| compound | case | method | remark | transition level above valence band of amorphous Al2O3 (+2/+1) [eV] |
|---|---|---|---|---|
| V_O + H near the interface of a-Al2O3 on a-SiO2 | in the amorphous Al2O3, 1.2 Å away from interface 2 | TASK | one site in one model; a metastable level in HSE06; the passivant doesn't stay bonded at the defect; includes a wider rearrangement of the stack; the same calculation in HSE06 missed its lab check | 0.59 |